Calculated properties

We ran r2SCAN on a sheet of Sb2Se2Te (remark: doubtful) and found that its conduction band minimum below the vacuum level is 4.6 eV. We ran HSE06@PBE on a sheet of MoW2Te2SSe3 (biaxial strain ε_∥ = +0.75%) (remark: doubtful) and found that its conduction band minimum below the vacuum level is 3.3 eV. When a sheet of CdBrI (+1.6% biaxial strain in its plane) is calculated with WC (remark: doubtful), the conduction band minimum below the vacuum level is 3.8 eV. When a sheet of Ge2PBr (ε_xx = +2.4%, other strain components zero, x ∥ shortest lattice vector) is calculated with SCAN, the conduction band minimum below the vacuum level is 4.7 eV. We ran revTPSS on a sheet of ScSnSbTe4 (remark: doubtful) and found that its conduction band minimum below the vacuum level is 5.0 eV. When a sheet of Ge2S3Se is calculated with HSE06@PBE (remark: doubtful), the conduction band minimum below the vacuum level is 5.7 eV. We ran r2SCAN on a sheet of Mn2AsPS6 (+1.5% biaxial strain in its plane) (remark: doubtful) and found that its conduction band minimum below the vacuum level is 5.6 eV. When a sheet of anhydrous magnesium chloride (same cell size and shape as MgBr2) is calculated with PBEsol, the conduction band minimum below the vacuum level is 2.7 eV. We ran PBEsol on a sheet of molybdenum(IV) selenide and found that its conduction band minimum below the vacuum level is 3.8 eV. When a sheet of WSSe is calculated with PBE (remark: doubtful), the conduction band minimum below the vacuum level is 3.9 eV. When a sheet of HfZrS2Se2 (+2% biaxial strain in its plane) is calculated with PBE, the conduction band minimum below the vacuum level is 5.2 eV. We ran PBE+rVV10L on a sheet of Pb3GeSSe2Te (remark: doubtful) and found that its conduction band minimum below the vacuum level is 3.5 eV. We ran LDA on a sheet of CdTeMoO6 and found that its conduction band minimum below the vacuum level is 4.9 eV. When a sheet of ordered ZrS1.25Se0.75 is calculated with LDA, the conduction band minimum below the vacuum level is 5.5 eV. When a sheet of SnGeSb4Te8 is calculated with r2SCAN (remark: doubtful), the conduction band minimum below the vacuum level is 4.9 eV. When a sheet of ScSbSe3 is calculated with LDA (remark: doubtful), the conduction band minimum below the vacuum level is 5.2 eV. We ran PBEsol on a sheet of O3Br and found that its conduction band minimum below the vacuum level is 7.2 eV. When a sheet of SbGaSe2Te is calculated with PBE (remark: doubtful), the conduction band minimum below the vacuum level is 4.2 eV. When a sheet of ordered MoS1.5Se0.5 (biaxial strain ε_∥ = +1.2%) is calculated with r2SCAN (remark: doubtful), the conduction band minimum below the vacuum level is 4.7 eV. We ran HSE06 on a sheet of Mo2S2SeTe (remark: doubtful) and found that its conduction band minimum below the vacuum level is 3.4 eV. We ran PBE on a sheet of MoSSe (uniaxial strain of +2% in the sheet plane, transverse to the shortest primitive vector) (remark: doubtful) and found that its conduction band minimum below the vacuum level is 4.4 eV. We ran PBE on a sheet of GeSb2Se4 (remark: doubtful) and found that its conduction band minimum below the vacuum level is 4.8 eV. When a sheet of ordered AlSe0.5S0.5 (biaxial strain ε_∥ = -2%) is calculated with r2SCAN, the conduction band minimum below the vacuum level is 3.9 eV. When a sheet of GaP is calculated with LDA, the conduction band minimum below the vacuum level is 4.0 eV. We ran PBEsol on a sheet of Sn3Ge5S4Se4 (remark: doubtful) and found that its conduction band minimum below the vacuum level is 4.0 eV. We ran PBEsol on a sheet of BO2N (uniaxial strain of +1% in the sheet plane, transverse to the shortest primitive vector) (remark: doubtful) and found that its conduction band minimum below the vacuum level is 7.2 eV. When a sheet of InSbS3 (same cell size and shape as BiSbS3) is calculated with PBEsol (remark: doubtful), the conduction band minimum below the vacuum level is 5.5 eV. When a sheet of SnHfS2Se2 is calculated with HSE06, the conduction band minimum below the vacuum level is 6.2 eV. When a sheet of ordered WSe1.5Te0.5 (biaxial strain ε_∥ = +2%) is calculated with HSE06 (remark: doubtful), the conduction band minimum below the vacuum level is 4.0 eV. We ran HSE06 on a sheet of ZrSSe (remark: doubtful) and found that its conduction band minimum below the vacuum level is 4.9 eV. When a sheet of YInTe2Cl2 is calculated with PBE (remark: doubtful), the conduction band minimum below the vacuum level is 3.9 eV. When a sheet of Ge2SbScSe5 (biaxial strain ε_∥ = -2%) is calculated with WC (remark: doubtful), the conduction band minimum below the vacuum level is 4.1 eV.